Simulation summary

1. LaRu2Sb2 in I4/mmm: MACE-MPA-0 (machine-learned potential) C44 30.74 GPa, ν_VRH 0.341, v_L (polycrystal) 4.056 km s⁻¹, shear sound speed (polycrystalline) 1.995 km s⁻¹, Debye temperature from elastic wave velocities 238.4 K
2. Pd₂Ni₂GeTi in P4mm: TPSS (remark: doubtful: the average over energy may be far from the value at the Fermi level itself, and can even change the other way) N(E) within ~0.4 eV of E_F 0.569 states/eV per atom
3. MgTi₂Ir₂, (101)-oriented slab, around 11 Å in thickness, indices relative to the ordered structure's axes: optPBE-vdW electron work function 3.98 eV
4. Ni₁₄GaAl in P4/mmm: r2SCAN N(E) within ~0.4 eV of E_F 0.965 states/eV per atom, spin polarisation of the electronic states near the Fermi level -66.04 %, largest single-site spin moment (m_max) 0.899 μB